Simulation summary

Task: estimate the MACE-MPA-0+D3(BJ) (machine-learned potential) result for Ba2SrZr3O9 in Cmmm.
Answer: lowest optical phonon at the zone centre (negative if imaginary) -61.30 cm⁻¹

Q: What does MACE-MPA-0 (machine-learned potential) give for BaAl2HfO6 in Imm2?
A: The lowest optical phonon at the zone centre (negative if imaginary) is -178.9 cm⁻¹.

Q: What does MACE-MPA-0 (machine-learned potential) give for Zn2HfSnO6 in P2_1/c?
A: The lowest optical phonon at the zone centre (negative if imaginary) is 19.05 cm⁻¹.

Q: What does SevenNet-l3i5 (machine-learned potential) give for MgCdTe2 in P-4m2 (under uniaxial strain of +1.2% in the [001] direction)?
A: The lowest optical phonon at the zone centre (negative if imaginary) is 36.96 cm⁻¹.